DFT results

According to r2SCAN+D4, HIO3 (space group P212121) (remark: with a line 91% as strong at 693 cm⁻¹) has a frequency of the strongest Raman line of 769 cm⁻¹.